Computed values

The reaction C3H9Si* + H2 → C3H10Si + H* at a full inhibitor layer of (dimethylamino)trimethylsilane (bound by SiMe3(NMe2) → SiC3H9* + C2H6N*; 1.3 per nm²) on bare C54-phase TiSi₂(001) (10 Pa gas pressure, 1.57 nm² cell) was studied in transition-state theory on r2SCAN+rVV10 (remark: this method missed its lab check on layers' densities and losses; a higher saddle may lie on the way; the slab has a lower form), where its log10 of the fraction of impinging molecules that react at 250 °C equals -5.0.
Within transition-state theory on HSE06-D3(BJ)//r2SCAN+rVV10, the reaction [C5H7O2]* + Ru(cymene)(chd) → [C5H7O2]Ru(cymene)* + chd (Ru(cymene)(chd) = (1,3-cyclohexadiene)(p-cymene)ruthenium) at a full inhibitor layer of acetylacetone (enol) (bound by Hacac + NH2* → C5H7O2* + NH3; 3.4 per nm²), less one molecule per cell, on amorphous Si3N4 with 4.3 NH2 and 4.3 NH per nm² (1.16 nm² cell, gas at 10 Pa) (remark: not checked against measurements; from a constrained structure, not a true saddle; its edge-sharing tetrahedra may be unusually reactive; one patch of a glass that a learned potential made; the products lie above the transition state; the slab has a lower form; with estimated vibrations) is found to have a log10 of the fraction of impinging molecules that react at 250 °C of -26.0.
Within transition-state theory with Eckart tunneling on ωB97M-V//ωB97X-D3(BJ), the gas-phase silylation RuCl2(CO)3 + SiH4 → Ru(SiH3)Cl(CO)3 + HCl (remark: not checked against measurements) is found to have a log10 per-collision reaction probability (HPL, 100 °C) of -4.5, a log10 per-collision reaction probability (HPL, 200 °C) of -4.4, a log10 per-collision reaction probability (HPL, 300 °C) of -4.3 and a log10 per-collision reaction probability (HPL, 400 °C) of -4.2.
Within transition-state theory with Eckart tunneling on ωB97M-V//ωB97X-D3(BJ), the gas-phase silylation Si(CH3)3(N(CH3)2) + Si2H6 → CH3Si(CH3)2SiH3 + SiH3N(CH3)2 (remark: not checked against measurements) is found to have a log10 per-collision reaction probability (HPL, 100 °C) of -31.6, a log10 per-collision reaction probability (HPL, 200 °C) of -26.4, a log10 per-collision reaction probability (HPL, 300 °C) of -23.0 and a log10 per-collision reaction probability (HPL, 400 °C) of -20.6.
The reaction MoCl5 → MoCl4* + Cl* at a full inhibitor layer of acetic acid (bound by AcOH → C2H3O* + O* + ½ H2; 3.9 per nm²), less one molecule per cell, on bare molybdenum(110) (10 Pa gas pressure, 1.54 nm² cell) was studied in transition-state theory on rev-vdW-DF2//r2SCAN+rVV10 (remark: not checked against measurements; an upper limit; the inhibitors move aside, over an unknown barrier; with estimated vibrations), where its log10 of the fraction of impinging molecules that react at 400 °C equals 0.0.
Within transition-state theory on r2SCAN+rVV10, the reaction O-H* + Si(nPr)(OMe)3 → O-Si(nPr)(OMe)2* + MeOH (Si(nPr)(OMe)3 = trimethoxy(propyl)silane) on a-WO₃ with 4.1 OH/nm² (W native oxide model) (10 Pa gas pressure, 1.46 nm² cell) (remark: this method missed its lab check on sticking probabilities; a higher saddle may lie on the way; an upper limit; no saddle was found; one patch of a glass that a learned potential made) is found to have a log10 of the fraction of impinging molecules that react at 250 °C of 0.0.
The reaction Hf(NO3)4 → HfN3O10* + O* + NO* (in which further bonds part too) on bare tungsten(110) (10 Pa gas pressure, 1.13 nm² cell) was studied in transition-state theory on optB88-vdW//r2SCAN+rVV10 (remark: r2SCAN+rVV10 missed its lab check on sticking probabilities; a lower, reacted state exists; an upper limit; no saddle was found), where its log10 of the fraction of impinging molecules that react at 250 °C equals 0.0.
Within transition-state theory with Eckart tunneling on ωB97M-V//ωB97X-D3(BJ), the vapor-phase oxidative addition (OA) step PtCl₂(CO)₂ + SiH₄ → PtH(SiH₃)Cl₂(CO)₂ (remark: this method missed its lab check on rates; may be far slower at low pressure) is found to have a log10 per-collision reaction probability (HPL, 100 °C) of -14.5, a log10 per-collision reaction probability (HPL, 200 °C) of -12.1, a log10 per-collision reaction probability (HPL, 300 °C) of -10.5 and a log10 per-collision reaction probability (HPL, 400 °C) of -9.4.
Within transition-state theory on r2SCAN+rVV10, the reaction HfCp2Me2 → HfC12H16* (in which its Hf-C bond parts; HfCp2Me2 = bis(cyclopentadienyl)dimethylhafnium) on amorphous MoO₃ surface bearing 4.1 OH groups per square nanometer, a model of the native oxide on Mo metal (10 Pa gas pressure, 1.46 nm² cell) (remark: this method missed its lab check on sticking probabilities; a spin crossing wasn't calculated; an upper limit; no saddle was found; one patch of a glass that a learned potential made) is found to have a log10 of the fraction of impinging molecules that react at 250 °C of 0.0.
the gas-phase abstraction Al(CH3)2Cl + CH3 → Al(CH2)(CH3)Cl + CH4 was studied in transition-state theory with Eckart tunneling on ωB97M-V//ωB97X-D3(BJ), where its log10 per-collision reaction probability (HPL, 100 °C) equals -9.6, its log10 per-collision reaction probability (HPL, 200 °C) equals -8.5, its log10 per-collision reaction probability (HPL, 300 °C) equals -7.8 and its log10 per-collision reaction probability (HPL, 400 °C) equals -7.2.
the vapor-phase oxidative addition (OA) step Pt(PF₃)₃ + Si₂H₆ → Pt(SiH₃)₂(PF₃)₃ was studied in transition-state theory with Eckart tunneling on ωB97M-V//ωB97X-D3(BJ) (remark: this method missed its lab check on rates; may be far slower at low pressure), where its log10 per-collision reaction probability (HPL, 100 °C) equals -7.3, its log10 per-collision reaction probability (HPL, 200 °C) equals -6.9, its log10 per-collision reaction probability (HPL, 300 °C) equals -6.6 and its log10 per-collision reaction probability (HPL, 400 °C) equals -6.4.
the ligand-exchange reaction Ir(acac)(CO)₂ + BH₃ → IrH(CO)₂ + BH₂OC(CH₃)(CHC(CH₃)(O)) in the gas phase (acac: acetylacetonate) was studied in transition-state theory with Eckart tunneling on ωB97M-V//ωB97X-D3(BJ) (remark: not checked against measurements; overstated, as the saddle lies below the reactants), where its log10 per-collision reaction probability (HPL, 100 °C) equals -1.5, its log10 per-collision reaction probability (HPL, 200 °C) equals -2.1, its log10 per-collision reaction probability (HPL, 300 °C) equals -2.5 and its log10 per-collision reaction probability (HPL, 400 °C) equals -2.7.
Within transition-state theory with Eckart tunneling on ωB97M-V//ωB97X-D3(BJ), the gas-phase oxidative addition WCp2 + H2O → WHCp2(OH) (remark: this method missed its lab check on rates; needs a change of spin, so may be far slower; may be far slower at low pressure; strong spin-orbit coupling is left out) is found to have a log₁₀ reaction probability per collision (100 °C, singlet surface, high-pressure limit) of -9.4, a log₁₀ reaction probability per collision (200 °C, singlet surface, high-pressure limit) of -8.5, a log₁₀ reaction probability per collision (300 °C, singlet surface, high-pressure limit) of -7.9 and a log₁₀ reaction probability per collision (400 °C, singlet surface, high-pressure limit) of -7.4.
The reaction H2 → H* + H* on bare platinum(111) (10 Pa gas pressure, 1.07 nm² cell) was studied in transition-state theory on optB88-vdW//r2SCAN+rVV10 (remark: r2SCAN+rVV10 missed its lab check on barriers; its electronic state is in doubt; no saddle was found), where its log10 of the fraction of impinging molecules that react at 250 °C equals 0.0.
the gas-phase oxidative addition Pt(acac)2 + Si2H6 → Pt(SiH3)2(acac)2 (acac: acetylacetonate) was studied in transition-state theory with Eckart tunneling on ωB97M-V//ωB97X-D3(BJ) (remark: this method missed its lab check on rates; may be far slower at low pressure), where its log10 per-collision reaction probability (HPL, 100 °C) equals -19.4, its log10 per-collision reaction probability (HPL, 200 °C) equals -16.3, its log10 per-collision reaction probability (HPL, 300 °C) equals -14.3 and its log10 per-collision reaction probability (HPL, 400 °C) equals -12.9.
the gas-phase insertion NbH3Cp2 + SiH2 → NbH2(SiH3)Cp2 was studied in transition-state theory with Eckart tunneling on ωB97M-V//ωB97X-D3(BJ) (remark: this method missed its lab check on rates; in ωB97M-V at 300 °C it's limited by collisions, so only an upper bound; overstated, as the saddle lies below the reactants; may be far slower at low pressure), where its log10 per-collision reaction probability (HPL, 100 °C) equals 0.0, its log10 per-collision reaction probability (HPL, 200 °C) equals 0.0, its log10 per-collision reaction probability (HPL, 300 °C) equals 0.0 and its log10 per-collision reaction probability (HPL, 400 °C) equals 0.0.
the gas-phase reaction Si(CH3)3(OCH3) + Si(OH)(CH3)(OSiH3)2 → Si(CH3)(OSiH3)2(OSi(CH3)3) + CH3OH (second reactant: a molecular model of a silanol beside a methyl; surface modeled: a low-k organosilicate) was studied in transition-state theory with Eckart tunneling on ωB97M-V//ωB97X-D3(BJ) (remark: not checked against measurements), where its log10 per-collision reaction probability (HPL, 100 °C) equals -21.1, its log10 per-collision reaction probability (HPL, 200 °C) equals -18.3, its log10 per-collision reaction probability (HPL, 300 °C) equals -16.6 and its log10 per-collision reaction probability (HPL, 400 °C) equals -15.3.
The reaction [C4H9O3P]H* + MoF6 → [C4H9O3P]MoF5* + HF at a full inhibitor layer of butylphosphonic acid (bound by BuPO3H2 → PC4H10O3* + ½ H2; 5.6 per nm²), less one molecule per cell, on bare TiN(100) (1.78 nm² cell, gas at 10 Pa) was studied in transition-state theory on optB88-vdW//r2SCAN+rVV10 (remark: not checked against measurements; from a constrained structure, not a true saddle; the top may be a constrained point on the way into the layer; with estimated vibrations), where its log10 of the fraction of impinging molecules that react at 400 °C equals 0.0.
Within transition-state theory with Eckart tunneling on ωB97M-V//ωB97X-D3(BJ), the gas-phase reaction HfCp2Cl2 + SiH(OSiH3)3 → HfHCp2Cl + SiCl(OSiH3)3 (second reactant: a molecular model of a hydride; surface modeled: silica) (remark: not checked against measurements; part of the path wasn't followed, so the barrier may be higher) is found to have a log10 per-collision reaction probability (HPL, 100 °C) of -18.9, a log10 per-collision reaction probability (HPL, 200 °C) of -16.4, a log10 per-collision reaction probability (HPL, 300 °C) of -14.8 and a log10 per-collision reaction probability (HPL, 400 °C) of -13.6.
Within transition-state theory on optB88-vdW//r2SCAN+rVV10, the reaction PCl3 → PCl2* + Cl* on clean Si(100)-p(2×2) with buckled dimers (10 Pa gas pressure, 1.18 nm² cell) (remark: r2SCAN+rVV10 missed its lab check on sticking probabilities; an upper limit; no saddle was found) is found to have a log10 of the fraction of impinging molecules that react at 250 °C of 0.0.
Within transition-state theory with Eckart tunneling on ωB97M-V//ωB97X-D3(BJ), the gas-phase oxidative addition Mo(CH2CHCH2)Cp(CO) + H2O → MoH(CH2CHCH2)Cp(OH)(CO) (remark: this method missed its lab check on rates; part of the path wasn't followed, so the barrier may be higher; may be far slower at low pressure) is found to have a log10 per-collision reaction probability (HPL, 100 °C) of -10.0, a log10 per-collision reaction probability (HPL, 200 °C) of -9.0, a log10 per-collision reaction probability (HPL, 300 °C) of -8.3 and a log10 per-collision reaction probability (HPL, 400 °C) of -7.7.
The reaction Hf(NEtMe)4 → Hf(NEtMe)3* + NEtMe* (with further changes of bonds; Hf(NEtMe)4 = tetrakis(ethylmethylamido)hafnium) on hydroxylated m-ZrO₂(1̄11) slab carrying 4.5 bridging OH per nm² (10 Pa gas pressure, 1.33 nm² cell) was studied in transition-state theory on r2SCAN+rVV10 (remark: this method missed its lab check on sticking probabilities; a higher saddle may lie on the way; an upper limit; no saddle was found), where its log10 of the fraction of impinging molecules that react at 250 °C equals 0.0.
the gas-phase reaction WF6 + cyclo[OSiH2OSiH2OSiH2] → W(OSiH2OSiH2OSiH2F)F5 (second reactant: a molecular model of a siloxane ring of three Si; surface modeled: silica) was studied in transition-state theory with Eckart tunneling on ωB97M-V//ωB97X-D3(BJ) (remark: not checked against measurements; part of the path wasn't followed, so the barrier may be higher), where its log10 per-collision reaction probability (HPL, 100 °C) equals -15.1, its log10 per-collision reaction probability (HPL, 200 °C) equals -13.0, its log10 per-collision reaction probability (HPL, 300 °C) equals -11.6 and its log10 per-collision reaction probability (HPL, 400 °C) equals -10.6.
the gas-phase ligand-exchange reaction NbF₅ + SiH(CH₃)₃ → NbHF₄ + SiF(CH₃)₃ was studied in transition-state theory with Eckart tunneling on ωB97M-V//ωB97X-D3(BJ) (remark: not checked against measurements), where its log10 per-collision reaction probability (HPL, 100 °C) equals -12.2, its log10 per-collision reaction probability (HPL, 200 °C) equals -10.7, its log10 per-collision reaction probability (HPL, 300 °C) equals -9.8 and its log10 per-collision reaction probability (HPL, 400 °C) equals -9.1.
the gas-phase reaction Hf(CH3O)(MeCp)2(CH3) + Si(OH)(NH2)3 → Hf(OSi(NH2)3)(CH3O)(MeCp)2 + CH4 (second reactant: a molecular model of a silanol on nitride; surface modeled: silicon nitride) was studied in transition-state theory with Eckart tunneling on ωB97M-V//ωB97X-D3(BJ) (remark: not checked against measurements), where its log10 per-collision reaction probability (HPL, 100 °C) equals -11.5, its log10 per-collision reaction probability (HPL, 200 °C) equals -10.8, its log10 per-collision reaction probability (HPL, 300 °C) equals -10.4 and its log10 per-collision reaction probability (HPL, 400 °C) equals -10.0.
the gas-phase silylation Cu(dmap)2 + SiH4 → Cu(SiH3)(dmap) + Hdmap (Hdmap: 1-dimethylamino-2-propanol, dmap: 1-dimethylamino-2-propoxide) was studied in transition-state theory with Eckart tunneling on ωB97M-V//ωB97X-D3(BJ) (remark: not checked against measurements), where its log10 per-collision reaction probability (HPL, 100 °C) equals -17.3, its log10 per-collision reaction probability (HPL, 200 °C) equals -14.5, its log10 per-collision reaction probability (HPL, 300 °C) equals -12.6 and its log10 per-collision reaction probability (HPL, 400 °C) equals -11.2.
The reaction O-H* + AlMe2(OiPr) → O-AlMe2* + iPrOH (AlMe2(OiPr) = isopropoxodimethylaluminium) on SiOCH, modeled as methylated amorphous SiO₂ with 2.8 Si-CH₃ and 1.4 OH per nm² (10 Pa gas pressure, 1.45 nm² cell) was studied in transition-state theory on rev-vdW-DF2//r2SCAN+rVV10 (remark: this method missed its lab check on sticking probabilities; an upper limit; no saddle was found; one patch of a glass that a learned potential made; the slab may have a lower form), where its log10 of the fraction of impinging molecules that react at 250 °C equals 0.0.
Within transition-state theory with Eckart tunneling on ωB97M-V//ωB97X-D3(BJ), the gas-phase reaction WOCl₄ + SiH₃N(CH₃)₂ → WO(N(CH₃)₂)Cl₃ + SiH₃Cl (remark: not checked against measurements) is found to have a log10 per-collision reaction probability (HPL, 100 °C) of -9.6, a log10 per-collision reaction probability (HPL, 200 °C) of -9.0, a log10 per-collision reaction probability (HPL, 300 °C) of -8.7 and a log10 per-collision reaction probability (HPL, 400 °C) of -8.4.
Within transition-state theory with Eckart tunneling on ωB97M-V//ωB97X-D3(BJ), the gas-phase oxidative addition RhCl(CO) + CH4 → RhH(CH3)Cl(CO) (remark: this method missed its lab check on rates; needs a change of spin, so may be far slower; may be far slower at low pressure) is found to have a log₁₀ reaction probability per collision (100 °C, singlet surface, high-pressure limit) of -5.5, a log₁₀ reaction probability per collision (200 °C, singlet surface, high-pressure limit) of -5.0, a log₁₀ reaction probability per collision (300 °C, singlet surface, high-pressure limit) of -4.7 and a log₁₀ reaction probability per collision (400 °C, singlet surface, high-pressure limit) of -4.4.
Within transition-state theory with Eckart tunneling on ωB97M-V//ωB97X-D3(BJ), the gas-phase reaction Mo(CO)5 + SiH3NHSiH3 → MoH(N(SiH3)2)(CO)5 (second reactant: a molecular model of an imide bridge; surface modeled: silicon nitride) (remark: not checked against measurements) is found to have a log10 per-collision reaction probability (HPL, 100 °C) of -17.0, a log10 per-collision reaction probability (HPL, 200 °C) of -14.7, a log10 per-collision reaction probability (HPL, 300 °C) of -13.2 and a log10 per-collision reaction probability (HPL, 400 °C) of -12.1.
Within transition-state theory on r2SCAN+rVV10, the reaction O-H* + Zr(NMe2)4 → O-Zr(NMe2)3* + HNMe2 (Zr(NMe2)4 = tetrakis(dimethylamido)zirconium) on amorphous HfO₂ with 6.7 OH/nm² (10 Pa gas pressure, 1.19 nm² cell) (remark: this method missed its lab check on sticking probabilities; an upper limit; no saddle was found; one patch of a glass that a learned potential made; with estimated vibrations) is found to have a log10 of the fraction of impinging molecules that react at 250 °C of 0.0.
the gas-phase reaction Al(CH3CH(CH3)O)(CH3)2 + Si(OOH)(OSiH3)3 → Al(OOSi(OSiH3)3)(CH3CH(CH3)O)(CH3) + CH4 (second reactant: a molecular model of a hydroperoxide; surface modeled: silica) was studied in transition-state theory with Eckart tunneling on ωB97M-V//ωB97X-D3(BJ) (remark: not checked against measurements; another of the model's groups binds in the highest saddle, which may lie too low; overstated, as the saddle lies below the reactants), where its log10 per-collision reaction probability (HPL, 100 °C) equals -6.7, its log10 per-collision reaction probability (HPL, 200 °C) equals -7.4, its log10 per-collision reaction probability (HPL, 300 °C) equals -7.7 and its log10 per-collision reaction probability (HPL, 400 °C) equals -8.0.